Simulation summary

[PBEsol+D3(BJ)] ordered AlP0.5As0.5 (R3m), (11-20) facet, film 5.9 angstroms in thickness (remark: doubtful: it includes the strain energy of another functional's geometry): specific surface energy = 1.20 J/m²
[r2SCAN meta-GGA] Ge3C (R3m), (11-20) surface, 5.4 Å film (remark: doubtful: it includes the strain energy of another functional's geometry): specific surface energy = 0.84 J/m²
[DFT (PBEsol)] NNbTa (P4/nmm), (100) facet, film 4.7 angstroms in thickness: specific surface energy = 2.74 J/m²
[PET-OMat-S (machine-learned potential)] CeRu2Si2 (I4/mmm), (100) surface, 6.2 Å film: specific surface energy = 1.99 J/m²
[MACE-MPA-0 (machine-learned potential)] MnP-type GePt, (001) facet, film 9.1 angstroms in thickness: specific surface energy = 0.94 J/m²
[DFT (PBE)] CO4Sn (I-4), (100) facet, film 9.7 angstroms in thickness: specific surface energy = -0.29 J/m²
[SCAN] Al6As5P (P31m), (10-10) facet, film 18.1 angstroms in thickness (remark: doubtful: it includes the strain energy of another functional's geometry): specific surface energy = 0.81 J/m²
[MACE-MPA-0 (machine-learned potential)] O2Sn (I4/m), (100) facet, film 10.7 angstroms in thickness: specific surface energy = 0.76 J/m²
[PET-OMat-S (machine-learned potential)] wurtzite CdSe (P63mc), (10-10) surface, 7.6 Å film: specific surface energy = 0.23 J/m²
[PET-MAD-S 1.6 (machine-learned potential)] zinc-blende CdTe (F-43m), (110) surface, 11.7 Å film: specific surface energy = 0.29 J/m²
[SevenNet-0 (machine-learned potential)] C4CoSc3 (Immm), (100) facet, film 6.8 angstroms in thickness: specific surface energy = 1.61 J/m²
[EAM (force field)] Cu2Ni (Immm), (100) facet, film 5.0 angstroms in thickness: specific surface energy = 2.59 J/m²
[DFT (PBE)] MoRu (P-6m2), (11-20) facet, film 5.5 angstroms in thickness: specific surface energy = 2.66 J/m²
[PET-OMAD-S (machine-learned potential)] Pd5Ti3 (P4/mmm), (110) facet, film 4.7 angstroms in thickness: specific surface energy = 1.60 J/m²
[CHGNet 0.3.0 (machine-learned potential)] ordered TaAs0.5P0.5 (Imm2), (010) facet, film 6.8 angstroms in thickness: specific surface energy = 1.37 J/m²
[DFT (PBE)] bcc Fe, (111) facet, film 8.9 angstroms in thickness (remark: doubtful: it includes the strain energy of another functional's geometry): specific surface energy = 2.99 J/m² [experimental value: Fe (Im-3m): mean surface energy 2.1 J/m² (generally measured just below the melting point)]